| Crystal | Space group | System | Method | Remark | Result |
|---|---|---|---|---|---|
| scheelite zirconium germanate | - | - | r²SCAN | - | α_V/3 at 300 K 4.8 ppm/°C; mean coefficient of linear thermal expansion from 300 to 1000 K 6.2 ppm/°C; mean linear CTE at 300 K (full QHA) 4.9 ppm/°C; average Gruneisen parameter at 300 K 1.13; isochoric temperature derivative of pressure at 300 K 3.2 MPa/K; zero-point volume expansion 0.65 % of volume |
| AuInS | P2_1/c, no. 14 | - | r²SCAN | - | position of the strongest infrared absorption band 272 cm⁻¹; IR intensity of the most intense mode 298 km/mol; total IR intensity 987 km/mol; largest ω_LO among the polar modes 306 cm⁻¹ |
| Lu4Ir7Ge6 | Im-3m, no. 229 | - | PBEsol + SOC | - | ρ(300 K) 50 uOhm cm |
| γ-eucryptite (LiAlSiO4) | Pc, no. 7 | - | r²SCAN | - | √⟨u_a²⟩ of Si at 298 K 0.071 angstrom; u_rms(Si) along b at 298 K 0.068 angstrom; 298 K rms displacement ⟨u_c²⟩^(1/2) of silicon atoms 0.073 angstrom; √⟨u_a²⟩ of O at 298 K 0.090 angstrom; u_rms(O) along b at 298 K 0.088 angstrom; 298 K rms displacement ⟨u_c²⟩^(1/2) of oxygen atoms 0.092 angstrom |
| Ag2HgSnTeS3 | Cm, no. 8 | - | r²SCAN + SOC | The undoped crystal's own electrons and holes change the coefficient by 10 μV/K or more up to 10¹⁹ per cm³ at 300 K, up to 10²⁰ at 600 K and up to 10²⁰ at 900 K, and the second set's often at heavier doping and lower temperature too. Those values, of which some even have their sign reversed, hang on the gap, and on giving electrons and holes the same relaxation time. r2SCAN usually makes a gap too narrow. HSE06 gives these bands a gap of 0.66 eV | undoped electrical conductivity over relaxation time along the third principal axis at 300 K 0.12 ×10¹⁸ per Ω m s; undoped electrical conductivity over relaxation time along the third principal axis at 600 K 0.89 ×10¹⁸ per Ω m s; undoped electrical conductivity over relaxation time along the third principal axis at 900 K 2.1 ×10¹⁸ per Ω m s |
| BPSe4 | I-4 | - | r²SCAN | - | n_o 2.652; refractive index for light polarized along the c axis 2.643 |
| Sr2ScGaS5 | Cmc2_1, no. 36 | temp. 300 K | r²SCAN | - | phonon thermal conductivity (κ_ph) 2.6 W/m-K; lattice thermal conductivity without isotope scattering 2.6 W/m-K; phonon thermal conductivity for a grain size of 100 nm 1.9 W/m-K; lattice component of thermal diffusivity 1.5 mm²/s; constant-volume heat capacity 1.66 MJ/(m³ K); anharmonic linewidth/frequency (heat-capacity-weighted, %) 1.7 |
| C4H6O7Sr | P2_1, no. 4 | - | r²SCAN+rVV10 | - | c_v at 298 K 0.833 J/g·K |